Ti$_2$AlC (P6$_3$/mmc), H$_{i}$ migration, H in 1-fold C coordination at the rate-determining saddle point for three-dimensional diffusion by DFT (r2SCAN) -> energy ħω of the lower of the two H modes transverse to the diffusion path (frozen lattice) 272 meV, higher H vibrational frequency ħω normal to the jump path in a rigid host lattice 301 meV
Ru(C$_2$H$_5$)(CO) on Ru(0001) by r²SCAN+rVV10//rev-vdW-DF2 (remark: the same calculation in rev-vdW-DF2 missed its lab check; some starts fell apart, so it may be short-lived) -> E$_f$ (vs. Ru(s), CH$_4$(g), H$_2$O(g), H$_2$(g)) 2.93 eV
dissociative electron capture by gaseous Sn(OH)$_4$ to form the Sn(OH)$_3$⁻ anion and neutral OH by PBE0-D3(BJ)//ωB97X-D3(BJ) (remark: not checked against measurements) -> thermochemical reaction threshold ΔE(0 K) 0.73 eV
the gas-phase reaction Hf(OtBu)4 + H2O → Hf(OH)(OtBu)3 + tBuOH by PBE0-D3(BJ) (remark: not checked against measurements; the saddle lies below the separated products; the reactants first form a complex; the barrier from the reactants' complex may be much higher) -> enthalpy of activation, ΔH‡, at T = 298 K for a single step, with separated reactants as the zero of enthalpy -13.9 kJ/mol, single-step activation entropy from isolated reactants at T = 298 K, p = 1 bar -207 J/(mol K)
nickel monosilicide (NiSi) (Pnma), P$_{Ni}$ center by RPBE (remark: not checked against measurements) -> E$_f$ − E$_f$,min for P sites, Ni-rich limit bounded by zero native defect formation energy 3.71 eV, E$_f$ − E$_f$,min for P sites, Si-rich limit bounded by zero native defect formation energy 0.00 eV, relative formation energy of P (most stable site = 0) at chemical potentials midway between the two limits 1.84 eV
germanium (001) (clean, 2x1 reconstruction), band of the twist of SiH2 bonded to Ge and Si (mixed with the rock of SiH3 bonded to Si; wag of SiH2 bonded to Ge and Si; one mode per cell) at the reacting site after the step Si2H6(g) → Si2H5* + H* (at neighbouring atoms of two dimers in one row (bare Ge and bare Ge)), A$_{cell}$ = 2.6 nm² by DFT (PBEsol) (remark: not checked against measurements; the product may have lower forms; rough, from few k-points) -> IR band intensity per simulation cell (sum over both field directions parallel to the surface) 34 km/mol
aqueous [MoCl6]⁻, octahedral, doublet by B3LYP-D4/C-PCM with no outer waters -> max. harmonic vib. freq. 354 1/cm
amorphous multicomponent oxide with In, Ga and Zn cations in a mole ratio of 1:2:1, O atom (neighbours Ga at 1.86 Å (which has 4 O), Zn at 1.99 Å (4 O), In at 2.24 Å (5 O)), melt-quench model no. 3, without defects, 1 eV smearing, energy calibration from the experimental ZnO peak position by LAK with a full core hole on r²SCAN geometries (remark: such values missed their lab check; a learned potential made the glass) -> onset energy of the oxygen K-edge NEXAFS spectrum at the 0.25 Mb level 531.91 eV, centroid energy of the O K-edge absorption spectrum between 528 and 548 eV 538.04 eV, position of the 1st of 2 absorption peaks at the O K edge 534.3 eV, energy position of oxygen K-edge XANES peak 2 of 2 538.2 eV
wurtzite CdS (P63mc), C on S's site by r²SCAN+rVV10 -> Bader charge of the C atom in charge state +3 -0.95 e, Bader charge of the C atom in charge state 0 -0.91 e, Bader charge of the C atom in charge state -1 -1.08 e, Bader charge of the C atom in charge state -2 -1.22 e
amorphous W$_2$C with one added Mo atom, initial guess: largest voids, structure relaxed, mean across sites by DFT (r2SCAN) (remark: a learned potential made the glass) -> Bader effective charge of Mo at the easiest hop's saddle, positive for electron loss 0.60 e, Bader volume of Mo at the saddle point of the lowest-barrier hop 13.6 Å³, Mo magnetic moment at the saddle point of the easiest hop 0.0 Bohr magnetons, distance from Mo to its nearest atom at the easiest hop's saddle 2.08 Å
CHCCHCHC* → CCHCHC* + CH* on Rh(111) by harmonic transition-state theory on RPBE//rev-vdW-DF2 -> log10 of the forward rate coefficient in s⁻¹ at 200 °C 3.6, log10 of the forward rate coefficient in s⁻¹ at 300 °C 5.2, log10 of the forward rate coefficient in s⁻¹ at 400 °C 6.3, base-10 logarithm of the per-site reverse rate constant in s⁻¹ at 300 °C and unit coverages 3.3
gas-phase reaction Hf(NHEt)(NMe2)3 → Hf(NMe2)3 + NHEt by CCSD(T)//PBE0-D3(BJ) (remark: not checked against measurements) -> BDE at 298 K 418.1 kJ/mol